[r2SCAN] GeSi₃O₈ (space group Pmm2, orthorhombic) (remark: doubtful: it includes the strain energy of another functional's geometry): energy of formation = -2.6 eV per atom
[PBE] Sc2Ru3Ni3C2 (space group P-4m2): volume = 13 Å³ per atom
[PBE+D3(BJ)] 1T-TiTe2 (space group P-3m1), +1.2% uniaxial strain along [1-100]: mean transverse strain = -0.289 %
[PBE+U] Cs₄Fe₃CoF₁₂ (space group R3̄m, rhombohedral): lattice constant a = 6.300 Å, lattice constant c = 30.08 Å